First-principles data

Formula, Functional, Remark, Result
Fm-3m CaO(100) on Fm-3m BaF2(110), r2SCAN+rVV10, -, ideal work of separation 0.518 J/m^2; minimum interfacial distance 2.32 angstrom; interface dipole 0.858 eV
LaOI/In2Se3-oct vdW heterojunction, r2SCAN+rVV10, -, binding energy between the layers 10.8 meV Å⁻²; interlayer distance d 3.64 angstrom; interface dipole -0.105 eV
"La2O3(0001) [P-3m1]/AlAs(110) [F-43m], lattice match 3", r2SCAN+rVV10 with HSE06 band edges, -, VBM of La2O3 relative to AlAs -2.58 eV; CBM of La2O3 relative to AlAs 0.713 eV
MgO(100) [Fm-3m]/Ge2Sb2Te5(0001) [P-3m1], r2SCAN+rVV10, -, ideal work of separation 0.324 J/m^2; minimum interfacial distance 3.39 angstrom; interface dipole -0.0629 eV
"Sn(110) [I41/amd]/TaB2(10-11) [P6/mmm], lattice match 2", r2SCAN+rVV10, -, ideal work of separation 1.53 J/m^2; minimum interfacial distance 2.39 angstrom; work function difference (Sn minus TaB2) 0.0760 eV
Ba3P14(010) [P21/c]/MgSe2(100) [Pa-3], r2SCAN+rVV10 with HSE06 band edges, -, VBM of Ba3P14 relative to MgSe2 -0.120 eV; CBM of Ba3P14 relative to MgSe2 -0.350 eV
Im-3m V(100) on P-62m TaN(11-20), r2SCAN+rVV10, -, minimum interfacial distance 2.01 angstrom
CrSb(0001) [P63/mmc]/Ag2BaSnSe4(010) [I222], r2SCAN+rVV10, this method failed a lab check: work of separation, ideal work of separation 1.65 J/m^2
"P-3m1 MgO2H2(0001) on F-43m GaN(110), fit 3", r2SCAN+rVV10, -, ideal work of separation 0.835 J/m^2; minimum interfacial distance 1.52 angstrom; interface dipole -3.10 eV
CaO(100) [Fm-3m]/Al5C3N(0001) [P63/mmc], r2SCAN+rVV10, -, ideal work of separation 0.835 J/m^2; minimum interfacial distance 1.89 angstrom; interface dipole -2.20 eV
AgGaS2(101) [I-42d]/BaTiO3(100) [P4mm], r2SCAN+rVV10, -, ideal work of separation 0.916 J/m^2; minimum interfacial distance 1.87 angstrom; interface dipole 1.48 eV
Pmn21 Cu2HgSiS4(110) on Pnma SrIn2O4(001), r2SCAN+rVV10 with HSE06 band edges, -, VBM of Cu2HgSiS4 relative to SrIn2O4 1.75 eV; CBM of Cu2HgSiS4 relative to SrIn2O4 -0.0969 eV